Simulation summary

## Mg12TeS11 (P2_1/m)
an optimally tuned hybrid (PBE-based) results
tuned fraction of short-range exact exchange: 38.5 %
spread of the WF selected for tuning: 2.72 Å²

## BeRh4Mg8B23 (Pm)
r²SCAN results
heat of formation: -0.27 eV per atom

## Mg3ZnS4 (P-43m), (331) surface
r²SCAN results
γ_surf: 0.82 J m-2

## HfThN2Te (Pmmm)
r²SCAN results
heat of formation: -1.81 eV per atom

## rock-salt ZrO (Fm-3m)
r²SCAN results
total magnetic moment per atom: 0.00 μB per atom

## BiCs3S3 (P2_13)
HSE06 results
theoretical smallest direct band-gap energy Eg,dir: 3.30 eV
theoretical Eg (with SOC): 3.06 eV

## ZrMoO5 (C2/c)
r²SCAN results
heat of formation: -2.71 eV per atom

## Li8P2Se (Immm), (015) surface
r²SCAN results
γ_surf: 0.53 J m-2

## MnCoO4 (Pmc2_1)
r2SCAN+U+rVV10 results
energy barrier for interlayer sliding: 1.79 meV/Å²
interlayer sliding barrier (at the harder gap if there are two): 1.79 meV/Å²

## Al4Cu9Sr (I4/mcm), (1 0 2)-oriented surface
r²SCAN results
work function φ: 4.07 eV

## Tm2O2Te (C2/c)
r²SCAN results
atomic volume: 18.5 A^3/atom

## GdSBr (Pmmn)
HSE06 results
theoretical energy band gap: 3.79 eV

## 2H-SiC, neutral carbon-site vacancy (VC)
r²SCAN results
net magnetic moment of the vacancy supercell relative to the pristine supercell: 2 Bohr magnetons

## Ga4Ti9B12 (P-6m2)
r²SCAN results
elastic shear modulus: 127 GPa
Young's modulus E: 310 GPa

## Sb4TeSe5 (Cm)
r2SCAN+rVV10 results
total magnetic moment per atom: 0.00 μB per atom

## Al3Ir3Ge4 (Im-3m)
r²SCAN results
bulk modulus B0: 154 GPa